Computed values

PBEsol on HSE06 geometries gives a substitutional cadmium atom in silicon (charge +1, spin 3/2, about Td symmetry, nucleus: Si with 4 Si at 2.35 to 2.36 Å, 5.97 Å from the atom with the most spin, mean of 12 alike) (remark: the isotropic part lacks core polarization) an isotropic part of the ²⁹Si hyperfine tensor of -3.97 MHz and an anisotropic part b of the silicon-29 hyperfine interaction (where A∥ = a + 2b) of -1.44 MHz.